Calculated properties

Within DFT-HSE06, tetragonal (P42/nmc) HfO2 with Al on 6.25% of the cation sites and V on 6.25% of the cation sites (stress-free, one quasi-random Hf28Al2V2O64 cell) (remark: not checked against measurements; the tetragonal cell is distorted, and is tetragonal only on average) is found to have a shortest cell edge in the pseudocubic setting of 5.040 Å, an intermediate axis length of the pseudocubic unit cell of 5.062 Å and a maximum pseudocubic lattice parameter of 5.205 Å.
Within r²SCAN ΔSCF, a Hf atom (bonded to 5 O at 2.05 to 2.32 Å, 1 Al at 2.76 Å and 1 Ti at 2.84 Å; 1.8 Å into the amorphous HfO2 from the electrode's outer plane) in a stack of a-HfO₂ between two Ti₃AlC(001) contacts (remark: atoms' shifts narrowly missed their lab check; one small model of the interface; the stack's own moments are left out; a final state screened by an electron from the metal, up to 1 eV under the poorly screened one; the oxide's binding energies are probably too high) is found to have an EB^F(Hf 4f, solid) − EB^V(Hf 4f, HfF₄ gas) of -10.10 eV.
A surface O atom (bonded to 2 Al, and to Al of the adsorbate; accepting an H bond from O; level with the adsorbate-free surface's top heavy atom; one of 2 alike) beside the adsorbed product of the step O-H* + O-AlMe(OiPr)* → (O)2Al(OiPr)* + CH4 (earlier: AlMe2(OiPr) monomer binds at O-H and loses Me as CH4) on hydroxylated α-Al₂O₃(0001) (15.3 bridging OH/nm²) (adsorption density 0.73 nm⁻²) was studied in PBEsol ΔSCF on r²SCAN+rVV10 geometries (remark: its lab check passed, but had no case like this; the product may have lower forms), where its O 1s BE (vs. E_vac of the adsorbate-free surface, one-point calibration to experiment) equals 534.09 eV and its O 1s binding energy shift relative to the substrate peak equals -0.25 eV.
Within ωB97M-V//ωB97X-D3(BJ), the Si⁻ + F dissociation channel of gas-phase SiF⁻ (remark: not checked against measurements) is found to have a dissociation energy (T = 0 K) of 5.59 eV.
The reaction AcOH → OAc* + H* (by O-H scission, opening one of the surface's Si-Si bonds; AcOH = acetic acid) on Si(100)-(2×1), with one H on each dimer atom (1.18 nm² cell) was studied in HSE06-D3(BJ)//r²SCAN+rVV10 (remark: r2SCAN+rVV10 missed its lab check on barriers), where its activation energy from the adsorbed state equals 1.47 eV and its ΔE‡ relative to the separated reactants equals 1.10 eV.
Within harmonic transition-state theory on r²SCAN+rVV10//rev-vdW-DF2, loss of one Cl atom from adsorbed SiCl₂ to the surface, forming SiCl* and Cl*, on Si-terminated TaSi₂(101̄2) (remark: the same calculation in rev-vdW-DF2 missed its lab check on barriers; the saddle is mainly another motion than the bond's breaking) is found to have a log10 of the forward rate coefficient in s⁻¹ at 200 °C of 9.2, a log10 of the forward rate coefficient in s⁻¹ at 300 °C of 9.7, a log10 of the forward rate coefficient in s⁻¹ at 400 °C of 10.0, a log10 of the site-normalized backward rate constant in s⁻¹ at unit coverages, 300 °C of 3.0 and a log10 of the reactive sticking probability at 300 °C of 0.0.
Within LAK ΔSCF on r²SCAN geometries, an O atom (neighbours Zn at 1.92 Å (which has 4 O), Zn at 1.95 Å (4 O), Zn at 1.99 Å (4 O), Zn at 2.03 Å (4 O); 3.13 Å from the defect) at an O vacancy (charge +2; the missing O was bonded to 2 In and 2 Zn; nearest metals In at 2.2 Å, In at 2.4 Å, Zn at 2.7 Å, Zn at 2.9 Å and Zn at 3.1 Å) in amorphous InGaZnO₄ quenched at 270 K/ps (remark: not checked against measurements; a learned potential made the glass; without the cell's charged background, about 0.2 eV higher per unit of positive charge) is found to have an O 1s core-level shift (CLS) from the mean O binding energy in the pristine film of 0.75 eV.
An O atom (bonded to 2 In, 1 Ga and 1 Zn at 1.98 to 2.27 Å) in amorphous In-Ga-Zn oxide (In:Ga:Zn = 3:1:1) (defect-free, quenched sample 2) was studied in DFT-r2SCAN (remark: such values missed their lab check; a learned potential made the glass), where its ¹⁷O QCC (C_Q) equals 1.94 MHz and its EFG asymmetry parameter η equals 0.86.
Within HSE06 (relaxed in HSE06), oxygen vacancy in 1:1:4 amorphous In-Ga-Zn oxide (In:Ga:Zn cation ratio) (structure 6, 156 atoms per cell) (remark: a learned potential made the glass; not checked against measurements; the RPA puts such levels lower in energy) is found to have a CTL (+2/0) depth from the CBM, most stable site at each charge of -0.29 eV.
Within r²SCAN+rVV10, a shorted SrRuO₃(001)/PbTiO₃(001)/SrRuO₃(001) MFM stack (tetragonal P4mm ferroelectric, SrO electrode termination) (thickness 17 cation planes, terminated by TiO₂, in-plane biaxial strain -3%, SrRuO₃ in the cubic perovskite structure strained to match the ferroelectric, abrupt junctions, single-domain state) (remark: the same calculation in HSE06 missed its lab check; sensitive to spin; carriers spilled into the film in r2SCAN+rVV10, so barriers and fields reflect a pinned band edge, not the interface) is found to have an electron barrier height for polarization directed away from the interface of 2.26 eV, a Schottky barrier for electrons ΦBn (P toward the contact) of -0.57 eV, a Schottky barrier for holes ΦBp (P away from the contact) of -0.24 eV and an EF − EV at the interface that the polarisation points towards of 2.59 eV.
the gas-phase dissociation ZrF4(OH2)⁺ (in loosely held pieces) → ZrF3(OH2) + F⁺ was studied in ωB97M-V//ωB97X-D3(BJ) (remark: not checked against measurements; DFT may falsely share the charge between the ion's pieces), where its dissociation energy (T = 0 K) equals 12.35 eV.
the aqueous cleavage of the Si-Ge bond of Si(GeH3)(OH)2-GeH3 (a cluster model of SiGe) by HF (3 further explicit waters, etchant at 1 mol/L, associative path) was studied in LC-ωPBE-D3(BJ)/SMD//B3LYP-D4 (remark: this method missed its lab check), where its free energy of the pre-reaction complex with respect to the isolated reactants at 25 °C equals 22.7 kJ mol⁻¹, its Gibbs energy change at 25 °C on going from the separated reactants to transition state 1 (Si-F formation accompanied by 2 H transfers) equals 55.5 kJ mol⁻¹, its free energy of intermediate 1 (adduct) at 25 °C with respect to the separated reactants equals 49.7 kJ mol⁻¹, its ΔG(IM2) relative to isolated reactants (bond cleaved, new group on central atom, T = 25 °C) equals 56.9 kJ mol⁻¹ and its ΔGPC relative to isolated reactants (T = 25 °C) equals -90.2 kJ mol⁻¹.